PBEsol on r2SCAN+rVV10 geometries gives a short-circuited Mo(110)/Hf0.5Zr0.5O2(001)/Mo(110) capacitor with a polar Pca2_1 film (8 cation layers thick, ordered cation sublattice, bcc Mo matched to the film's in-plane cell, single-domain model with abrupt interfaces, polarization taken relative to cubic fluorite, Pt-substituted first electrode plane at the top interface, polarization pointing away from that interface) (remark: not checked against measurements; an electrode reconstructed) an internal electric field along the film normal (positive along the polarization) of -3.9 MV/cm.
self-consistent HSE06 on r2SCAN+rVV10 geometries gives a polar tetragonal (P4mm) BaTiO3(001) slab between the (001) faces of two short-circuited silver electrodes (17 cation planes thick, TiO2-terminated, fcc Ag electrodes strained to the film, abrupt single-domain model) (remark: not checked against measurements; sensitive to the k-mesh; sensitive to spin; carriers spilled into the film in r2SCAN+rVV10, so barriers and fields reflect a pinned band edge, not the interface; a hybrid is unreliable in the metal) an internal electric field along the film normal (positive along the polarization) of 0.6 MV/cm.